MgAg₉Ga₂ [P4/mmm]; DFT-r2SCAN; imaginary part of the interband dielectric function at 0.5 eV 100; imaginary part of the interband dielectric function at 0.75 eV 51; imaginary part of the interband dielectric function at 1 eV 26; imaginary part of the interband dielectric function at 1.25 eV 17; imaginary part of the interband dielectric function at 1.5 eV 11; imaginary part of the interband dielectric function at 2 eV 3.1
Y2ZrIr3 [P-3m1]; DFT-r2SCAN; imaginary part of the interband dielectric function at 0.5 eV 78; imaginary part of the interband dielectric function at 0.75 eV 37; imaginary part of the interband dielectric function at 1 eV 28; imaginary part of the interband dielectric function at 1.25 eV 24; imaginary part of the interband dielectric function at 1.5 eV 17; imaginary part of the interband dielectric function at 2 eV 12
Au₂BiTe [R3̄m]; r2SCAN+rVV10; imaginary part of the interband dielectric function at 3 eV 9.9; imaginary part of the interband dielectric function at 5 eV 3.9
Pd₂IrSe₆ [C2/m]; r2SCAN+rVV10; imaginary part of the interband dielectric function at 3 eV 11; imaginary part of the interband dielectric function at 5 eV 4.6
C40 vanadium digermanide [P6₄22]; DFT-r2SCAN; imaginary part of the interband dielectric function at 3 eV 20; imaginary part of the interband dielectric function at 5 eV 24
La₂Pt₆AlSi [Pmmn]; DFT-r2SCAN; imaginary part of the interband dielectric function at 0.5 eV 86; imaginary part of the interband dielectric function at 0.75 eV 47; imaginary part of the interband dielectric function at 1 eV 28; imaginary part of the interband dielectric function at 1.25 eV 23; imaginary part of the interband dielectric function at 1.5 eV 22; imaginary part of the interband dielectric function at 2 eV 18
Ba₂Pd₆BAs [R3̄m]; DFT-r2SCAN; imaginary part of the interband dielectric function at 3 eV 8.4; imaginary part of the interband dielectric function at 5 eV 5.9
Hf₂FeSi₂ [P4/mbm]; DFT-r2SCAN; imaginary part of the interband dielectric function at 3 eV 14; imaginary part of the interband dielectric function at 5 eV 12
Ba₃Zn₁₀In [Immm]; DFT-r2SCAN; imaginary part of the interband dielectric function at 0.5 eV 103; imaginary part of the interband dielectric function at 0.75 eV 82; imaginary part of the interband dielectric function at 1 eV 49; imaginary part of the interband dielectric function at 1.25 eV 34; imaginary part of the interband dielectric function at 1.5 eV 30; imaginary part of the interband dielectric function at 2 eV 21
HfPdAu₆ [C2/m]; DFT-r2SCAN; imaginary part of the interband dielectric function at 0.5 eV 68; imaginary part of the interband dielectric function at 0.75 eV 56; imaginary part of the interband dielectric function at 1 eV 30; imaginary part of the interband dielectric function at 1.25 eV 23; imaginary part of the interband dielectric function at 1.5 eV 22; imaginary part of the interband dielectric function at 2 eV 17
Nb2RhPd [P4/mmm]; DFT-r2SCAN; imaginary part of the interband dielectric function at 0.5 eV 45; imaginary part of the interband dielectric function at 0.75 eV 33; imaginary part of the interband dielectric function at 1 eV 32; imaginary part of the interband dielectric function at 1.25 eV 38; imaginary part of the interband dielectric function at 1.5 eV 46; imaginary part of the interband dielectric function at 2 eV 29
Mg₃RuZn₈ [P3m1]; DFT-r2SCAN; imaginary part of the interband dielectric function at 0.5 eV 79; imaginary part of the interband dielectric function at 0.75 eV 58; imaginary part of the interband dielectric function at 1 eV 51; imaginary part of the interband dielectric function at 1.25 eV 35; imaginary part of the interband dielectric function at 1.5 eV 42; imaginary part of the interband dielectric function at 2 eV 38
Sr₃Au₄Zn₄ [Immm]; DFT-r2SCAN; imaginary part of the interband dielectric function at 0.5 eV 107; imaginary part of the interband dielectric function at 0.75 eV 49; imaginary part of the interband dielectric function at 1 eV 25; imaginary part of the interband dielectric function at 1.25 eV 16; imaginary part of the interband dielectric function at 1.5 eV 16; imaginary part of the interband dielectric function at 2 eV 11
CaPdPb [P6̄2m]; DFT-r2SCAN; imaginary part of the interband dielectric function at 0.5 eV 27; imaginary part of the interband dielectric function at 0.75 eV 30; imaginary part of the interband dielectric function at 1 eV 43; imaginary part of the interband dielectric function at 1.25 eV 31; imaginary part of the interband dielectric function at 1.5 eV 20; imaginary part of the interband dielectric function at 2 eV 26
Mg8AgSn2 [C2/m]; DFT-r2SCAN; imaginary part of the interband dielectric function at 3 eV 12; imaginary part of the interband dielectric function at 5 eV 1.9
ZnIn₂GaSn₂ [Ibam]; DFT-r2SCAN; imaginary part of the interband dielectric function at 3 eV 11; imaginary part of the interband dielectric function at 5 eV 2.0
Zr₆ZnC₄ [Cmcm]; DFT-r2SCAN; imaginary part of the interband dielectric function at 0.5 eV 53; imaginary part of the interband dielectric function at 0.75 eV 35; imaginary part of the interband dielectric function at 1 eV 24; imaginary part of the interband dielectric function at 1.25 eV 18; imaginary part of the interband dielectric function at 1.5 eV 15; imaginary part of the interband dielectric function at 2 eV 14
ZrTi₂Nb [P4/mmm]; DFT-r2SCAN; imaginary part of the interband dielectric function at 0.5 eV 67; imaginary part of the interband dielectric function at 0.75 eV 54; imaginary part of the interband dielectric function at 1 eV 53; imaginary part of the interband dielectric function at 1.25 eV 38; imaginary part of the interband dielectric function at 1.5 eV 28; imaginary part of the interband dielectric function at 2 eV 17
Nb₈Mo [I4/mmm]; DFT-r2SCAN; imaginary part of the interband dielectric function at 0.5 eV 75; imaginary part of the interband dielectric function at 0.75 eV 22; imaginary part of the interband dielectric function at 1 eV 14; imaginary part of the interband dielectric function at 1.25 eV 16; imaginary part of the interband dielectric function at 1.5 eV 17; imaginary part of the interband dielectric function at 2 eV 22
NbPd₂Zn [P4/mmm]; DFT-r2SCAN; imaginary part of the interband dielectric function at 3 eV 15; imaginary part of the interband dielectric function at 5 eV 9.4
Hf₄MnRu₃ [P4/mmm]; DFT-r2SCAN; imaginary part of the interband dielectric function at 0.5 eV 15; imaginary part of the interband dielectric function at 0.75 eV 10; imaginary part of the interband dielectric function at 1 eV 12; imaginary part of the interband dielectric function at 1.25 eV 18; imaginary part of the interband dielectric function at 1.5 eV 21; imaginary part of the interband dielectric function at 2 eV 23
Cs₃Pb₄Cl₁₂ [Im3̄]; r2SCAN+rVV10; imaginary part of the interband dielectric function at 0.5 eV 0.26; imaginary part of the interband dielectric function at 0.75 eV 0.15; imaginary part of the interband dielectric function at 1 eV 0.08; imaginary part of the interband dielectric function at 1.25 eV 0.04; imaginary part of the interband dielectric function at 1.5 eV 0.08; imaginary part of the interband dielectric function at 2 eV 0.34
CuNb₂Se₄ [P3m1]; r2SCAN+rVV10; imaginary part of the interband dielectric function at 0.5 eV 2.0; imaginary part of the interband dielectric function at 0.75 eV 8.0; imaginary part of the interband dielectric function at 1 eV 1.7; imaginary part of the interband dielectric function at 1.25 eV 0.46; imaginary part of the interband dielectric function at 1.5 eV 1.5; imaginary part of the interband dielectric function at 2 eV 6.9
Mg₃Zn₂Ga [P4/mmm]; DFT-r2SCAN; imaginary part of the interband dielectric function at 3 eV 9.8; imaginary part of the interband dielectric function at 5 eV 1.8
YTaFe [P4/nmm]; DFT-r2SCAN; imaginary part of the interband dielectric function at 0.5 eV 33; imaginary part of the interband dielectric function at 0.75 eV 20; imaginary part of the interband dielectric function at 1 eV 24; imaginary part of the interband dielectric function at 1.25 eV 25; imaginary part of the interband dielectric function at 1.5 eV 29; imaginary part of the interband dielectric function at 2 eV 19
TiTaMoRu [F-43m]; DFT-r2SCAN; imaginary part of the interband dielectric function at 3 eV 26; imaginary part of the interband dielectric function at 5 eV 18
La₈Ga₂Sb [C2/m]; DFT-r2SCAN; imaginary part of the interband dielectric function at 0.5 eV 80; imaginary part of the interband dielectric function at 0.75 eV 59; imaginary part of the interband dielectric function at 1 eV 46; imaginary part of the interband dielectric function at 1.25 eV 39; imaginary part of the interband dielectric function at 1.5 eV 34; imaginary part of the interband dielectric function at 2 eV 23
La5Si3P [P63/mcm]; DFT-r2SCAN; imaginary part of the interband dielectric function at 0.5 eV 24; imaginary part of the interband dielectric function at 0.75 eV 27; imaginary part of the interband dielectric function at 1 eV 26; imaginary part of the interband dielectric function at 1.25 eV 21; imaginary part of the interband dielectric function at 1.5 eV 14; imaginary part of the interband dielectric function at 2 eV 15
CoPt₂S₄ [Imma]; DFT-r2SCAN; imaginary part of the interband dielectric function at 0.5 eV 17; imaginary part of the interband dielectric function at 0.75 eV 7.5; imaginary part of the interband dielectric function at 1 eV 6.2; imaginary part of the interband dielectric function at 1.25 eV 19; imaginary part of the interband dielectric function at 1.5 eV 23; imaginary part of the interband dielectric function at 2 eV 21
Pd6AuAl2 [Fmmm]; DFT-r2SCAN; imaginary part of the interband dielectric function at 0.5 eV 43; imaginary part of the interband dielectric function at 0.75 eV 31; imaginary part of the interband dielectric function at 1 eV 27; imaginary part of the interband dielectric function at 1.25 eV 22; imaginary part of the interband dielectric function at 1.5 eV 19; imaginary part of the interband dielectric function at 2 eV 14
SrN₂ (strontium pernitride) [I4/mmm]; DFT-r2SCAN; imaginary part of the interband dielectric function at 3 eV 0.83; imaginary part of the interband dielectric function at 5 eV 1.2
Sc₃AgC [Imma]; DFT-r2SCAN; imaginary part of the interband dielectric function at 0.5 eV 34; imaginary part of the interband dielectric function at 0.75 eV 23; imaginary part of the interband dielectric function at 1 eV 15; imaginary part of the interband dielectric function at 1.25 eV 12; imaginary part of the interband dielectric function at 1.5 eV 13; imaginary part of the interband dielectric function at 2 eV 16